H-terminated Ge(111) (one H per surface Ge atom), etch step (*Ge)GeBr3 + HF(g) + H2O(g) → *GeH + GeBr3F(g) + H2O(g) (HF breaking the last Ge-Ge back bond, with H2O as the proton's relay), 1.25 nm² supercell; HSE06-D3(BJ)//r2SCAN+rVV10 with a ωB97M-V cluster correction (remark: r2SCAN+rVV10 missed its lab check on barriers; a lower path may exist); activation energy Ea with respect to the adsorbed reactant state 2.92 eV; relative TS energy (separated reactants = 0) 2.20 eV; backward barrier from the surface-bound products 2.14 eV
a-Si:H with 10 at.% H (H₁₂Si₁₀₈ model), reaction Si-H + CH3OH → Si-OCH3 + H2 of one molecule with one Si-H bond, site-averaged over 3 representative bonds; r2SCAN on r2SCAN+rVV10 geometries (remark: barely checked against measurements; a learned potential made the glass; probably about 0.2 eV too low, to judge by coupled cluster on molecules); E_act with respect to the molecule's most favorable state next to the bond 2.37 eV
Si(100)(2×1)-H, one H atop each dimer atom, etch step (*Si)SiBr3 + Br(g) → *Si• + SiBr4(g) (Br• breaking the last Si-Si back bond; once the site has reacted with 2 HBr), surface unit cell of 1.18 nm²; RPBE//r2SCAN+rVV10 (remark: r2SCAN+rVV10 missed its lab check on barriers; a barrierless path may exist; semilocal DFT tends to lower or remove radicals' barriers; the path was followed in a higher electronic state); energy barrier from the adsorbed state 0.73 eV; backward barrier from the adsorbed product state 2.77 eV
α-cristobalite SiO₂(101) surface with 4.9 single silanol groups/nm², reaction Sn-O-H* + Ti(OMe)4 → Sn-O-Ti(OMe)3* + MeOH (next cycle's ligand exchange; following O-H* + SnCl4 → O-SnCl3* + HCl and then O-SnCl3* + H2O → O-SnCl2(OH)* + HCl and then O-SnCl2(OH)* + H2O → O-SnCl(OH)2* + HCl and then O-SnCl(OH)2* + H2O → O-Sn(OH)3* + HCl; the grafted Sn is bonded to one O and one OH of the surface), 1.63 nm² surface cell; rev-vdW-DF2//r2SCAN+rVV10 (remark: r2SCAN+rVV10 missed its lab check on barriers; a lower path may exist; other bonds change too; the starting surface has a lower form); reaction barrier with respect to the adsorbed initial state 0.74 eV; relative energy of the TS (separated reactants = 0) -1.07 eV; backward activation energy from the adsorbed product complex 0.24 eV; effective barrier with desorption included (largest climb from any state to a later one along the reaction path) 1.49 eV
hydroxylated α-Al₂O₃ (0001) with a bridging OH density of 15.3 nm⁻², reaction O-H* + ZrBr4 → O-ZrBr3* + HBr (first ligand exchange), 1.37 nm² surface cell; r2SCAN+rVV10 (remark: this method missed its lab check on barriers; a higher saddle may lie on the way; no saddle was found); reaction barrier with respect to the adsorbed initial state 1.44 eV
clean (110) surface of RuO₂, etch step *OH + *OH → *O + H2O(g) (H2O forming from OH and a neighbouring OH; once the site has reacted with 2 HF), surface unit cell of 1.18 nm²; rev-vdW-DF2//r2SCAN+rVV10 (remark: not checked against measurements; its electronic state is in doubt; r2SCAN+rVV10's magnetism here may be an artefact; the initial surface may have a lower form); activation energy 1.99 eV
OH- and H-covered (101̄0) face of GaN (one OH on each topmost gallium, one H on each topmost nitrogen), etch step *NH + HF(g) → F (on 1 Ga) + *NH-H (HF splitting its H-F bond), 0.99 nm² supercell; HSE06-D3(BJ)//r2SCAN+rVV10 (remark: not checked against measurements); activation energy Ea with respect to the adsorbed reactant state 1.95 eV; relative TS energy (separated reactants = 0) 1.17 eV; activation energy of the reverse reaction 0.33 eV
clean AlN(11-20), reaction Si2H6(g) → SiH3* + SiH3* (dissociative adsorption; SiH3 goes to the N atom and SiH3 to the Al atom) at two bonded surface atoms (bare Al and bare N), 1.07 nm² cell; HSE06-D3(BJ)//r2SCAN+rVV10 (remark: r2SCAN+rVV10 missed its lab check on barriers; a higher saddle may lie on the way); reaction barrier with respect to the adsorbed initial state 0.46 eV; relative energy of the TS (separated reactants = 0) -1.56 eV; reverse barrier height 1.00 eV
amorphous ZrSiO4, reaction Si-O + NH3 → Si-NH2 + H-O of one molecule with one Si-O bond, at one 1.67 Å bond picked for a low transition state, with the attacked Si bonded to 4 O, and the leaving O to 1 Si and 2 Zr at angles of 98° and 105° to the bond; r2SCAN+rVV10 (remark: barely checked against measurements; a learned potential made the glass; other bonds change too; probably about 0.2 eV too low, to judge by coupled cluster on molecules; the search is unsure in glasses with a metal; includes the molecule's move from another atom, where it may react more easily; a higher saddle may lie on the way); E_act with respect to the molecule's most favorable state next to the bond 1.17 eV
Ge(001)-(2×1):H surface, apart from the reacting sites, reaction SiCl4(g) → SiCl3* + Cl* (dissociative adsorption; SiCl3 goes to the Ge atom and Cl to the Sn atom) at neighbouring atoms of two dimers in one row (bare Ge and bare Sn), surface cell area 2.56 nm²; rev-vdW-DF2//r2SCAN+rVV10 (remark: r2SCAN+rVV10 missed its lab check on barriers; a lower path may exist); energy barrier measured from the adsorbed state 0.54 eV; saddle-point energy relative to the separated reactants 0.14 eV; Ea,rev (from an intermediate) 1.56 eV; Ea,overall (largest energy increase from any state to a later one) 0.54 eV
amorphous SiOCN (hydrogen content 11 at.%, cell composition Si₄₀O₄₀N₁₈C₁₀H₁₄), reaction Si-N + H2S → Si-SH + H-N of one molecule with one Si-N bond, via the lowest-energy TS located among the bonds studied; PBE0-D3(BJ) on r2SCAN+rVV10 geometries (remark: barely checked against measurements; the glass is a bond-switching model; probably about 0.2 eV too low, to judge by coupled cluster on molecules; the attacked bond doesn't fully break); E_act with respect to the molecule's most favorable state next to the bond 0.65 eV
β-Si₃N₄(0001) surface with 6.0 NH₂/nm² and 6.0 NH/nm², reaction N-H* + N-Ti(NMe2)3* → (N)2Ti(NMe2)2* + HNMe2 (later ligand exchange; following N-H* + Ti(NMe2)4 → N-Ti(NMe2)3* + HNMe2; the grafted Ti is bonded to one NH of the surface), 1.50 nm² surface cell; HSE06-D3(BJ)//r2SCAN+rVV10 (remark: r2SCAN+rVV10 missed its lab check on barriers; may be largely strain); activation energy 1.24 eV; backward activation energy from the adsorbed product complex 1.03 eV
fully H-terminated diamond(111) (1 ML, one H per top-layer C), etch step (*C)3CH + CF3(g) → (*C)3C• + CHF3(g) (CF3• taking H), 0.88 nm² supercell; RPBE//r2SCAN+rVV10 (remark: r2SCAN+rVV10 missed its lab check on barriers; semilocal DFT tends to lower or remove radicals' barriers); activation energy Ea with respect to the adsorbed reactant state 0.34 eV; relative TS energy (separated reactants = 0) 0.40 eV; backward barrier from the surface-bound products 0.70 eV; effective barrier (largest energy rise from an earlier to a later state along the pathway, including desorption) 0.40 eV
glassy Na₂Si₂O₅, reaction Si-O + HF → Si-F + H-O of one molecule with one Si-O bond, scission of a representative 1.61 Å bond, with 4 O around the attacked silicon and 2 Si subtending 162° at the leaving oxygen; r2SCAN on r2SCAN+rVV10 geometries (remark: barely checked against measurements; a learned potential made the glass; other bonds change too; probably about 0.2 eV too low, to judge by coupled cluster on molecules; the search is unsure in glasses with a metal; includes the molecule's move from another atom, where it may react more easily; leaves out any barrier to the bond's final parting; a higher saddle may lie on the way); E_act with respect to the molecule's most favorable state next to the bond 0.98 eV
otherwise clean GaAs(111)A-2x2, reaction H2(g) + Cl* → H* + HCl(g) (exchange with a surface group; the molecule's H atom bonds to the surface group's Cl atom, and the rest of the molecule stays on the surface) at a surface Ga atom, next to an H-covered As atom, in-plane cell area 1.66 nm²; rev-vdW-DF2//r2SCAN+rVV10 (remark: not checked against measurements); E_act, greatest rise from an energy minimum to a first-order saddle point 0.94 eV; saddle-point energy relative to the separated reactants 0.88 eV; Ea,rev (from an intermediate) 0.49 eV; overall reaction barrier, maximum energy rise from any state to a subsequent state, including product desorption 1.24 eV
glassy Ta₂O₅, reaction Ta-O + H2S → Ta-SH + H-O of one molecule with one Ta-O bond, single reaction site picked for a low TS: breaking bond 1.84 Å, first shell of attacked Ta 6 O, first shell of leaving O 2 Ta, angle at leaving atom 141°; r2SCAN on r2SCAN+rVV10 geometries (remark: barely checked against measurements; a learned potential made the glass; other bonds change too; probably about 0.2 eV too low, to judge by coupled cluster on molecules; the search is unsure in glasses with a metal; includes the molecule's move from another atom, where it may react more easily; the attacked bond doesn't fully break; a higher saddle may lie on the way); E_act with respect to the molecule's most favorable state next to the bond 0.76 eV
amorphous Al2SiO5, reaction Al-O + HCl → Al-Cl + H-O of one molecule with one Al-O bond, at one 1.81 Å bond picked as typical, with the attacked Al bonded to 4 O, and the leaving O to 1 Si and 2 Al at angles of 112° and 122° to the bond; PBE0-D3(BJ) on r2SCAN+rVV10 geometries (remark: barely checked against measurements; a learned potential made the glass; other bonds change too; probably about 0.2 eV too low, to judge by coupled cluster on molecules; the search is unsure in glasses with a metal; includes the molecule's move from another atom, where it may react more easily); E_act with respect to the molecule's most favorable state next to the bond 2.10 eV
adsorbate-free rutile SnO₂(110), etch step PF3(g) → F (on 1 Sn) + PF2 (on 1 O and 1 Sn) (PF3 breaking its P-F bond), 1.29 nm² supercell; HSE06-D3(BJ)//r2SCAN+rVV10 (remark: not checked against measurements; sensitive to the slab's thickness); activation energy Ea with respect to the adsorbed reactant state 0.38 eV; relative TS energy (separated reactants = 0) -0.30 eV; activation energy of the reverse reaction 1.67 eV; overall activation barrier ΔE‡ (largest uphill difference between any state and a subsequent one) 0.38 eV
(001) CuCl₂ surface, ligand transfer Cl* + Sn(acac)2 → acac* + SnCl(acac), which hands acac to a top Cu atom (originally bonded to 4 Cl), surface unit cell of 1.67 nm²; rev-vdW-DF2//r2SCAN+rVV10 (remark: r2SCAN+rVV10 missed its lab check on barriers; a lower magnetic state may exist; a lower path may exist; a spin crossing wasn't calculated; its electronic state is in doubt; no saddle was found; the gas is oxidised by the surface as it binds; the product has a lower form); energy barrier from the adsorbed state 3.69 eV
clean InAs(111)B-2×2, reaction PH2C(CH3)3(g) → PHC(CH3)3* + H* (dissociative adsorption) at two atoms of one trimer (bare As and bare As), 1.92 nm² cell; r2SCAN+rVV10 (remark: this method missed its lab check on barriers; a lower path may exist); energy barrier measured from the adsorbed state 1.39 eV; saddle-point energy relative to the separated reactants 0.96 eV; reverse reaction barrier 1.26 eV; Ea,overall (largest energy increase from any state to a later one) 1.39 eV
otherwise clean silicon (001)-(2×1) surface whose top atomic layer is germanium, reaction PHC(CH3)3* → PH* + H* + CH2C(CH3)2(g) (β-hydride elimination; the group's β H atom goes to a surface Ge atom that is two bonds from its site) at the two atoms of one dimer (Ge-PHC(CH3)3 and Ge-H), surface cell area 2.36 nm²; r2SCAN+rVV10 (remark: not checked against measurements); activation energy 2.25 eV; Ea,rev (from an intermediate) 1.35 eV
bare GaSb(110), reaction Sb(CH3)3(g) → Sb(CH3)2* + CH3* (dissociative adsorption; Sb(CH3)2 goes to the Sb atom and CH3 to the Ga atom) at two bonded surface atoms (bare Ga and bare Sb), surface cell area 1.58 nm²; rev-vdW-DF2//r2SCAN+rVV10 (remark: r2SCAN+rVV10 missed its lab check on barriers; a higher saddle may lie on the way); energy barrier measured from the adsorbed state 1.73 eV; saddle-point energy relative to the separated reactants 0.88 eV; reverse reaction barrier 2.01 eV
glassy As₂Se₃, reaction As-Se + H2 → As-H + H-Se of one molecule with one As-Se bond, via the lowest-energy TS located among the bonds studied; r2SCAN on r2SCAN+rVV10 geometries (remark: barely checked against measurements; a learned potential made the glass; probably about 0.2 eV too low, to judge by coupled cluster on molecules); E_act with respect to the molecule's most favorable state next to the bond 0.87 eV
glassy La₂O₃, reaction La-O + NH3 → La-NH2 + H-O of one molecule with one La-O bond, reaction at one typical 2.36 Å bond, where the attacked La has 6 O ligands and the departing O binds 4 La at 100°, 120° and 133° to that bond; r2SCAN on r2SCAN+rVV10 geometries (remark: barely checked against measurements; a learned potential made the glass; other bonds change too; probably about 0.2 eV too low, to judge by coupled cluster on molecules; the search is unsure in glasses with a metal; includes the molecule's move from another atom, where it may react more easily; the attacked bond doesn't fully break; a higher saddle may lie on the way); E_act with respect to the molecule's most favorable state next to the bond 0.78 eV